crystal	case	theory	remark	result
interfacial N dangling bond backed by two Si and one Ga, with F added, in Si3N4 on the polar faces of Al0.25Ga0.75N	1.4 Å into the amorphous Si3N4 from interface 1, the metal face, (0001), of Al0.25Ga0.75N against Si3N4	r2SCAN	one site in one model; the carrier is trapped on other atoms nearby; the site was built around H, so may be tight; a lower structure may be missing; a nearby site is lower; a lower state of another sort isn't counted; not checked against measurements	energy gain on capture of a free F atom (positive if bound) without change of the charge state 0 1.61 eV
near-interface O vacancy plus F at the 4H-SiC(11-20)/SiO2 interface	0.6 Å into the amorphous SiO2 from interface 1	r2SCAN	one site in one model; not checked against measurements	energy gain on capture of a free F atom (positive if bound) without change of the charge state +1 6.09 eV; energy gain on capture of a free F atom (positive if bound) without change of the charge state 0 3.59 eV; E_b(F) (free-atom reference, E_F = E_V of 4H-SiC, positive if bound) 6.00 eV; binding energy relative to an isolated F atom with the Fermi level at midgap of 4H-SiC (positive = bound) 4.70 eV; F removal energy referenced to the free atom at E_F = E_v + E_g of 4H-SiC (positive if bound) 4.75 eV
V_O–F complex near the Al2O3/GaN(0001) interface	1.1 Å into the amorphous Al2O3 from interface 1, the Ga face, (0001), of GaN against Al2O3	r2SCAN	one site in one model; includes a wider rearrangement of the stack; not checked against measurements	energy gain on capture of a free F atom (positive if bound) without change of the charge state +1 6.58 eV; energy gain on capture of a neutral F atom from vacuum (Fermi level at the GaN conduction-band minimum, positive if exothermic) 5.97 eV
Ga dangling bond with three N back-bonds plus an added F atom near the interface between Si3N4 and GaN(1-100)	0.6 Å into the GaN from interface 1	r2SCAN	one site in one model; the site was built around H, so may be tight; a lower structure may be missing; the passivant also bonds to other atoms; not checked against measurements	energy gain on capture of a free F atom (positive if bound) without change of the charge state 0 5.23 eV; fluorine binding energy referenced to the isolated atom (Fermi energy at the center of the GaN bandgap, positive if favorable) 3.96 eV; energy gain on capture of a neutral F atom from vacuum (Fermi level at the GaN conduction-band minimum, positive if exothermic) 5.15 eV
V_O–F complex near the interface of Al2O3 with In-terminated InAs(001)	0.4 Å into the amorphous Al2O3 from interface 1, the upper cation-terminated (001) face of InAs against Al2O3	r2SCAN	one site in one model; includes a wider rearrangement of the stack; not checked against measurements	energy gain on capture of a free F atom (positive if bound) without change of the charge state +1 6.30 eV
Sn_In-F complex near the a-HfO2/a-In2O3 interface	0.3 Å into the amorphous In2O3 from interface 1	r2SCAN	one site in one model; includes a wider rearrangement of the stack; not checked against measurements	binding energy with respect to atomic F (positive = exothermic binding) at E_F = E_V of amorphous In2O3 2.97 eV
Se vacancy with added F near the interface of h-BN on monolayer WSe2	1.6 Å into the monolayer WSe2 from interface 1	r2SCAN+rVV10	one site in one model; includes a wider rearrangement of the stack; not checked against measurements	energy gain on capture of a free F atom (positive if bound) without change of the charge state 0 4.36 eV; energy gain on capture of a free F atom (positive if bound) without change of the charge state -1 4.16 eV; energy gain on capture of a free F atom (positive if bound) without change of the charge state -2 4.16 eV; E_bind (free F atom reference, >0 = bound), E_F = E_VBM of single-layer WSe2 5.04 eV; passivation energy relative to a free F atom (positive for binding), mid-gap Fermi level of monolayer WSe2 4.36 eV; binding energy relative to a free F atom, positive if bound, Fermi level at the conduction-band bottom of 1L WSe2 4.16 eV
N vacancy complexed with added fluorine near the interface of a Si2N2O film with its Si(001) substrate	0.2 Å into the Si from interface 1	HSE06	one site in one model; the defect moves or rebonds away from this site; not checked against measurements	energy gain on capture of a free F atom (positive if bound) without change of the charge state +1 4.45 eV; energy gained on binding a free fluorine atom when the Fermi level lies at the valence band maximum of silicon 4.55 eV; dissociation energy to release a free F atom with the Fermi level at midgap of Si (positive if bound) 5.01 eV
Si(110)/SiO2 interface	Si dangling bond (backed by three Si, a centre of the Pb family) with added F near the interface, 0.9 Å into the Si from interface 2	HISS	one site in one model; the site was built around H, so may be tight; a lower structure may be missing; not checked against measurements	energy gain on capture of a free F atom (positive if bound) without change of the charge state 0 5.41 eV; energy gained on binding a free fluorine atom when the Fermi level lies at the valence band maximum of silicon 5.17 eV; dissociation energy to release a free F atom with the Fermi level at midgap of Si (positive if bound) 5.41 eV; binding energy E_b with respect to a free F atom (E_F at the Si CBM, E_b > 0 if bound) 5.41 eV
a Si dangling bond (backed by three Si) with added F near the interface of HfO2/SiO2 on Si(001) (model 2)	0.8 Å into the Si from interface 1, the upper (001) face of Si against SiO2	HISS	one site in one model; the site was built around H, so may be tight; a lower structure may be missing; not checked against measurements	energy gain on capture of a free F atom (positive if bound) without change of the charge state 0 5.80 eV; energy gained on binding a free fluorine atom when the Fermi level lies at the valence band maximum of silicon 5.65 eV; dissociation energy to release a free F atom with the Fermi level at midgap of Si (positive if bound) 5.80 eV; binding energy E_b with respect to a free F atom (E_F at the Si CBM, E_b > 0 if bound) 5.55 eV